AlAsO3 (space group P6322); r²SCAN+rVV10; cell volume per atom: 12.3 A^3/atom